Calculated properties

Task: estimate the DLPNO-CCSD(T)/CBS//B3LYP-D4 plus ωB97M-V/SMD solvation result for the reaction in water of the NH2O⁻ anion with the silicon nitride model compound SiF3-NHSiH3 to break the Si–N bond (3 extra explicit H2O, [etchant] = 1 M, associative pathway) (remark: this method missed its lab check).
Answer: Gibbs energy of the second transition state relative to the separated reactants (Si-O forms, 25 °C) -13.2 kJ/mol

Task: estimate the PBE0-D3(BJ)//ωB97X-D3(BJ) result for the vapour-phase ligand metathesis Pt(CH3)2(1,5-C8H12) + SiH(CH3)3 → PtH(CH3)(1,5-C8H12) + Si(CH3)4 (cod: 1,5-cyclooctadiene) (remark: not checked against measurements).
Answer: reaction enthalpy at 298 K -42.2 kJ/mol

Task: estimate the HSE06 hybrid DFT result for niobium replacing magnesium in cubic ordered Mg0.25Zn0.75Se (#215) (ordered alloy) (remark: a charge may not be stable).
Answer: highest stable charge 3 e

Q: What does DFT (PBEsol) give for amorphous Ru36Si24N40 (melt-quenched) (remark: some light atoms bonded to each other; its elements have begun to separate, so it may depend on the cell's size; not fully relaxed; a learned potential made the glass)?
A: The density of states at the Fermi level is 0.44 states/(eV atom).

Q: What does r2SCAN with half a core hole give for an O atom (of a hydroxyl; neighbours Ga at 1.88 Å (which has 4 O), Zn at 1.96 Å (4 O); H at 0.993 Å; 0.99 Å from the defect) at interstitial H (charge +1; as a hydroxyl; nearest metals Zn at 2.4 Å, Ga at 2.4 Å, Zn at 2.5 Å, Zn at 2.7 Å and Ga at 2.9 Å) in amorphous Ga-Zn oxide (Ga:Zn = 1:2) (1 eV broadening, energy scale calibrated to ZnO's measured peak) (remark: not checked against measurements; a learned potential made the glass)?
A: The peak cross-section of the O K-edge absorption (1st of 3 peaks) is 0.59 Mb, the peak cross-section of the O K-edge absorption (2nd of 3 peaks) is 1.38 Mb and the peak cross-section of the O K-edge absorption (3rd of 3 peaks) is 1.33 Mb.

Q: What does rev-vdW-DF2 give for Al(CH3)3Cl on the Al/Ru-terminated (110) surface of RuAl (remark: this method missed its lab check; some starts fell apart, so it may be short-lived)?
A: The formation energy (against Al(s), CH4(g), HCl(g) and H2(g)) is -0.34 eV.

Task: estimate the rev-vdW-DF2 result for the reaction Cu(dmap)2* → Cu(CH3N(CH3)CH2CH(CH2)O)(dmap)* + H* on Al-terminated θ-CuAl2(001) precovered with 1.6 dmap per nm² (1.83 nm² cell, dmap: 1-dimethylamino-2-propoxide) (remark: this method missed its lab check on clean surfaces' barriers; the surface itself rearranges; the layer rearranges into a higher form than its reference, and a lower one may exist; it binds differently on the clean surface).
Answer: energy of the transition state less that on the clean surface, both relative to the gas 1.55 eV

Q: What does HSE06 hybrid DFT give for Ru_Mo + H adatom pair in a suspended 2H-MoS2 monolayer (remark: not checked against measurements)?
A: The binding energy (positive if they attract) (between neutral defects) is 1.37 eV.

Q: What does LAK on r2SCAN geometries give for an O atom (bonded to 1 In and 3 Zn at 1.98 to 2.28 Å) in In-Zn-O in the amorphous phase (In:Zn at. ratio 1:5) (non-defective cell, melt-quench realization 6) (remark: such values missed their lab check; a learned potential made the glass; the sign means little, as η is near 1)?
A: The quadrupole coupling C_Q of ¹⁷O is 2.63 MHz.

Q: What does RPBE give for an O vacancy near the interface of amorphous La2O3 on amorphous SiO2 (1.2 Å into the amorphous SiO2 from interface 1, total charge 0, reaction: Si-Si + HF → Si-F + H-Si) (remark: one path at one site in one model; may include a change elsewhere in the stack; the products have a lower arrangement; not checked against measurements)?
A: The energy of the final state relative to the neutral site alone and HF in the gas is -0.79 eV.

Task: estimate the r2SCAN meta-GGA result for an O atom (bonded to 1 In and 3 Zn; 3.74 Å from the defect) at an O vacancy (charge +2; the missing O was bonded to 1 In and 3 Zn; nearest metals Zn at 1.8 Å, Zn at 2.0 Å, In at 2.7 Å, Zn at 2.7 Å and In at 3.3 Å) in amorphous In-Zn oxide (In:Zn = 2:1) (remark: not checked against measurements; a learned potential made the glass; without the cell's charged background, about 0.2 eV higher per unit of positive charge; with the core hole its sign may differ).
Answer: initial-state O 1s binding-energy shift (relative to its element's mean in the defect-free film) 0.20 eV and initial-state O 1s binding-energy shift (relative to the same atom without the defect) 0.24 eV

Q: What does optB88-vdW//rev-vdW-DF2 give for SiH(CH3)3/Ru(0001) precovered with hfac at a density of 1.3 nm⁻² (1.59 nm² cell, hfac: hexafluoroacetylacetonate) (remark: the same calculation in rev-vdW-DF2 missed its lab check on clean surfaces; an adsorbed state may be short-lived; it may split as it lands)?
A: The adsorption energy (negative if bound) is -1.40 eV.

Task: estimate the HSE06 hybrid DFT result for C on N's site beside a vacancy of N in free-standing monolayer h-BN (remark: the conduction band edge is a weakly bound state; such values missed their lab check).
Answer: transition level below conduction band (+1/0) 5.10 eV and transition level below conduction band (0/-1) 0.85 eV

Q: What does harmonic transition-state theory on optB88-vdW//rev-vdW-DF2 give for the elementary step NbF5* → NbF4* + F* on the F-precovered (13.7 per nm²) Si-terminated NbSi2(10-12) surface (surface cell area 1.53 nm²) (remark: the same calculation in rev-vdW-DF2 missed its lab check on clean surfaces' barriers; the surface itself rearranges; an adsorbed state may be short-lived; it may split as it lands; the layer rearranges into a higher form than its reference, and a lower one may exist; may include a further rebuilding of the surface; no saddle, and the path may rise further; may be too fast, as any rise to the separated fragments isn't counted)?
A: The log10 of the forward rate constant in s⁻¹ (200 °C) is -19.0, the log10 of the forward rate constant in s⁻¹ (300 °C) is -14.0 and the log10 of the forward rate constant in s⁻¹ (400 °C) is -10.5.

Q: What does TASK give for interstitial O near the interface of amorphous Hf0.5Zr0.5O2 on amorphous SiO2 (4.0 Å into the amorphous Hf0.5Zr0.5O2 from interface 1, bonded to 3 Hf + 1 O at charge +2, bonded to 1 Hf + 1 Si at charge -2) (remark: one site in one model; includes a wider rearrangement of the stack; the defect moves or rebonds away from this site; not converged with the cell's size; the same calculation in HSE06 missed its lab check)?
A: The effective correlation energy U (charge +1) is -0.67 eV.

Task: estimate the G0W0@ωB97X-D3(BJ)//ωB97X-D3(BJ) result for gaseous SiMe3Br (name: bromotrimethylsilane).
Answer: binding energy of occupied level 7 (counted from the highest, with levels of like energy grouped) 16.1 eV

Q: What does r2SCAN meta-GGA give for gold replacing zinc in ZnO (total spin moment of 1 μB in the +2 charge state and 0 μB in the +1 charge state) (remark: one charge would lose its carrier to a band; depends on the cell's size; such barriers missed their lab check, and real ones can be far lower)?
A: The classical capture barrier from the configuration-coordinate curves (hole capture at charge +1) is 0.41 eV.

Q: What does r2SCAN meta-GGA give for the complex formed by silicon replacing hafnium and tungsten replacing hafnium in monoclinic HfO2 (total spin moment of 0 μB in the +2 charge state and 1 μB in the +1 charge state) (remark: such energies were too low in their lab check)?
A: The vertical emission energy if radiative (electron capture at charge +2) is 1.18 eV and the vertical photoionization energy (electron release from charge +1) is 2.86 eV.

Q: What does HSE06 ΔSCF on r2SCAN+rVV10 geometries give for an N atom (in a molecule with no bond to the surface; bonded to 2 C and Si; accepting an H bond from O) of intact adsorbed SiMe3(NMe2) on hydroxylated α-Al2O3(0001) surface with 15.3 bridging OH groups per nm² (θ = 0.73 nm⁻²) (remark: its lab check passed, but had no case like this)?
A: The core-level N 1s binding energy (from the vacuum level of the adsorbate-free surface, calibrated to one measured line) is 403.26 eV.

Q: What does LDA on r2SCAN+rVV10 geometries give for a substrate-free Hf0.5Zr0.5O2 film 8 cation layers thick, cut parallel to the (112) plane of the tetragonal P42/nmc crystal (indexed with a = 3.6 Å, b = 3.6 Å, c = 5.2 Å, alternating Hf/Zr planes, -1.5% in-plane biaxial strain, unpassivated) (remark: not checked against measurements)?
A: The magnitude of the difference between its faces' vacuum levels is 0.00 eV.

Q: What does r2SCAN+rVV10 give for the band of the C-C stretch of CH2 bonded to C and Ir (one mode per cell) at the reacting site after the step Ru(EtCp)2 → C14H17Ru* + H* (Ru(EtCp)2 dissociates at a C-H bond of an ethyl's CH3) on Ir(111), with a quarter layer of O in fcc hollows (2×2) (cell area 1.0 nm²) (remark: such values missed their lab check in r2SCAN+rVV10; the product may have lower forms)?
A: The harmonic wavenumber is 1005 cm-1.

Q: What does r2SCAN with HSE06 band edges give for palladium replacing tantalum in ferroelectric TaLiO3 (#161) (remark: a further charge may be stable)?
A: The highest stable charge is 2 e.

Task: estimate the r2SCAN+rVV10 result for a surface O atom (bonded to H and Ta, and to Ti of the adsorbate; donating an H bond to O; 1.1 Å below the adsorbate-free surface's top heavy atom) beside the adsorbed product of the step O-H* + Ti(OiPr)4 → O-Ti(OiPr)3* + iPrOH on amorphous Ta2O5 with a surface OH density of 4.7 nm⁻² (θ = 0.79 nm⁻²) (remark: one small patch, and a learned potential made the glass; the surface is metastable, as it has a lower form; the product may have lower forms).
Answer: bond length O-H 0.98 Å, bond length O-Ta 2.06 Å, bond length O-Ti (to the adsorbate) 2.15 Å and hydrogen-bond length from H to its acceptor (donated to O) 2.09 Å

Task: estimate the binary-encounter-Bethe (BEB) theory on Hartree-Fock orbitals with an ωB97M-V threshold result for gaseous Ti(NEt2)4 (name: tetrakis(diethylamido)titanium) (remark: not checked against measurements).
Answer: peak total electron-impact ionization cross section 55.5 Å² and electron energy at the peak of the ionization cross section 76 eV